Zr2Si in I4/mcm, Sr substituting for Zr, 1 in 16
functional: hybrid DFT (HSE06)
remark: doubtful: it includes the strain energy of another functional's geometry
energy of substitution: 3.74 eV

monoclinic Ga₂Te₄Se in C2/m
functional: r2SCAN+D4
reciprocal of the direction-averaged inverse hole effective mass: 0.324 m₀

(112̄0)-oriented rhombohedral LuNaPo₂ surface in R3̄m, 8.8 Å film
functional: PBEsol+D3
electron affinity (EA): 3.18 eV

trigonal AlFe₂ in P3̄m1
functional: OFR2
net magnetic moment μ: 1.45 μ_B/atom

wurtz-stannite HgCu₂SiS₄, gallium dopant on a mercury site, 1 in 4
functional: hybrid DFT (HSE06)
calculated largest E_g near the Fermi energy: 1.304 eV
calculated HOMO-LUMO gap: 0.000 eV

(0001)-oriented rhombohedral Co₂Fe₂Ge surface in R3̄m, 12.4 Å film
functional: DFT (r2SCAN)
net magnetic moment μ: 1.74 μ_B/atom

trigonal Cu₃NiCo₂ in P3m1, gallium dopant on a nickel site (next to 6 Cu and 6 Ni), 16.7% Ga
functional: DFT-PBEsol
unit-cell edge length a: 2.473 angstrom
c-axis lattice parameter: 24.77 angstrom
average of the 12 shortest interatomic distances from the doping site: 2.511 angstrom
volume change per atom: 0.835 %

KHS in R3m, (11-20) surface, 12.3 Å film
functional: r2SCAN+rVV10
electron affinity (EA): 1.45 eV

thortveitite (scandium disilicate) in C2/m
functional: hybrid DFT (HSE06)
calculated largest E_g near the Fermi energy: 6.371 eV
calculated HOMO-LUMO gap: 6.371 eV

(311)-oriented cubic GaPu₃ surface in Pm3̄m, 5.4 Å film
functional: DFT-PBEsol
remark: not the ground state
average nearest-neighbour interatomic distance: 2.940 angstrom
distance between the top and bottom atomic planes of the slab: 4.079 angstrom
minimum interatomic distance: 2.877 angstrom

YNi4GaAl2 in R-3m, (10-10) surface, 4.6 Å film
functional: DFT (r2SCAN)
average nearest-neighbour interatomic distance: 2.388 angstrom
distance between the top and bottom atomic planes of the slab: 3.891 angstrom
minimum interatomic distance: 2.269 angstrom

monoclinic Nb₅Ta₂ in C2/m, tin dopant on a niobium site (next to 9 Nb and 5 Ta), 1 in 20
functional: DFT-PBEsol
average DOS within approximately ±0.4 eV of the Fermi level: 1.185 states/eV per atom

Sc4InGaON5 in P1, close pair
functional: hybrid DFT (HSE06)
remark: doubtful: the k-mesh, or the interpolation on it, may be too coarse
calculated largest E_g near the Fermi energy: 2.070 eV

tetragonal ordered Cd₀.₈Zn₀.₂S in I4̄
functional: PET-OMat-S (machine-learned potential)
cell volume per atom: 24.8 A^3/atom

(110)-oriented tetragonal Rh₅Fe₄Mg surface in P4/mmm, 4.2 Å film
functional: DFT (r2SCAN)
electron work function: 4.57 eV

monoclinic Ge₃C₅ in Cm
functional: PET-OMAD-S+D3(BJ) (machine-learned potential)
bulk modulus K: 207 GPa

rhombohedral TlNa₂SbI₆ in R3, magnesium dopant on a sodium site (site 1 of 2), 1 in 8
functional: DFT (r2SCAN)
unit-cell edge length a: 7.998 angstrom
c-axis lattice parameter: 22.44 angstrom
average of the 6 shortest interatomic distances from the doping site: 2.963 angstrom
volume change per atom: -0.527 %

orthorhombic SnHf₂N₄ in Cmcm
functional: mBJ
reciprocal of the direction-averaged inverse hole effective mass: 0.568 m₀

monoclinic CuCa₂SrBa in P2/m, lutetium dopant on a barium site, 1 in 6
functional: hybrid DFT (HSE06)
average DOS within approximately ±0.4 eV of the Fermi level: 0.873 states/eV per atom

Cu2CdGeSSe3 in P1
functional: optB86b-vdW
calculated HOMO-LUMO gap: 0.029 eV

(112̄0)-oriented trigonal AlGaInAs₃ surface in P3m1, 10.3 Å film
functional: DFT (r2SCAN)
ionization potential: 5.28 eV

(010)-oriented monoclinic Ga₂RuMg surface in P2₁/c, 7.4 Å film
functional: BEEF-vdW
remark: doubtful: it includes the strain energy of another functional's geometry
surface energy γ: 1.40 J m-2

tetragonal Pt₄Pd₂Mg₂B in I4/mmm
functional: sX-LDA
average DOS within approximately ±0.4 eV of the Fermi level: 0.200 states/eV per atom

orthorhombic TaTe₅ in Cmcm, freestanding sheet, 1 layer
functional: HSE06+D3(BJ)
calculated band gap: 0.00 eV